Ta(N(CH3)2)2(NH2) adsorbed on N-terminated ε-TaN(10-11)
functional: rev-vdW-DF2
minimum adsorbate–surface Ta–N distance: 2.18 Å
minimum Ta-Ta bond length between adsorbate and surface: 2.77 Å
minimum adsorbate–surface N–Ta distance: 2.21 Å
longest tantalum-nitrogen bond length in the adsorbate: 2.19 Å
longest carbon-nitrogen bond length in the adsorbate: 1.49 Å